Crystal, Symmetry, Theory, Result
spinel LiCrGeO4, #74, r²SCAN+U+rVV10, net magnetization 0.0 μ_B/atom
Ba6Ge2O, P21/c, r2SCAN, enthalpy of formation -1.0 eV per atom